First-principles data

Q: What does r²SCAN+rVV10//rev-vdW-DF2 give for the reaction Ru(dmpd)* + O* → Ru(CH3C(CH)CHC(CH2)CH3)* + OH* on Ru(10-15) (dmpd: 2,4-dimethylpentadienyl) (remark: the same calculation in rev-vdW-DF2 missed its lab check)?
A: The ETS − EIS, with the reactants adsorbed separately as the initial state is 1.73 eV.

Q: What does PBEsol give for Ti substituting for Rh at the Σ3 (112)[1-10] symmetric tilt grain boundary in RhAl with the CsCl structure (one segregated atom for every 0.87 nm² of boundary) (remark: not checked against measurements)?
A: The solute-induced change in the work of separation per solute atom in the Rice-Wang model, lowest-energy site on either fracture surface (negative = embrittling) is -1.02 eV.

Q: What does r²SCAN + spin-orbit coupling give for LaIrSi3 [I4mm, No. 107] (r²SCAN geometry)?
A: The ballistic-limit conductance per cross-sectional area, current crossing the (001) plane is 0.362 ×10¹⁵ S/m², the ballistic-limit conductance per cross-sectional area, current crossing the (100) plane is 0.348 ×10¹⁵ S/m², the ballistic-limit conductance per cross-sectional area, current crossing the (110) plane is 0.358 ×10¹⁵ S/m², the ballistic-limit conductance per cross-sectional area, current crossing the (101) plane is 0.366 ×10¹⁵ S/m² and the ballistic-limit conductance per cross-sectional area, current crossing the (111) plane is 0.358 ×10¹⁵ S/m².

Task: estimate the HSE06 result for a H interstitial in 4H-SiC [P63mc, No. 186] (lowest-energy structure on the migration pathway) (remark: a rival form or path lies close; not checked against measurements).
Answer: relaxation volume at charge +1, Fermi level at the top of the valence band 1.9 Å^3 and relaxation volume in charge state +1 with the Fermi level at the conduction band minimum 2.2 Å^3

Task: estimate the PBE0-D3(BJ)//ωB97X-D3(BJ) result for the gas-phase dissociation AsH(NHMe)2 → AsH(NHMe) + NHMe (remark: not checked against measurements).
Answer: dissociation energy at 0 K 2.47 eV

Task: estimate the PBEsol result for Al-Nb divacancy in Al3Nb [I4/mmm, No. 139] (Al3Ti-type structure) (remark: not checked against measurements).
Answer: binding energy (isolated defects minus complex) for Al vacancy and Nb vacancy 0.24 eV

Task: estimate the r²SCAN+rVV10//rev-vdW-DF2 result for on Mo(321), the step Mo(cyclo-C(CHCH3)CHCHCHCHCH)(a) → Mo(a) + cyclo-C(CHCH3)CHCHCHCHCH(a) (remark: the same calculation in rev-vdW-DF2 missed its lab check; no saddle, as the path falls straight to the products).
Answer: proposed-path barrier height above the adsorbed initial state 0.20 eV

Q: What does rev-vdW-DF2 give for ZnEt2 adsorbed on bare Al(111) (coverage 0.91 per nm², intact) (remark: the same calculation in r2SCAN+rVV10 missed its lab check; at best metastable, as a reacted form is lower in r2SCAN+rVV10)?
A: The energy of adsorption, negative when adsorption is favorable is -0.64 eV.